At the r2SCAN+rVV10 level, the reaction NMe2* → NMe* + CH3* (ligand's decomposition on a metal; following HNMe2 → NMe2* + H) on bare Co(0001) (0.84 nm² cell) shows a N-C distance at the transition state (a bond that the reaction breaks) of 1.98 Å and a lower bound on the transition state's imaginary frequency of 596 cm-1.